DFT results

Q: What does LDA give for CsCl-type IrAl?
A: The atomic volume is 13.2 Å^3/atom.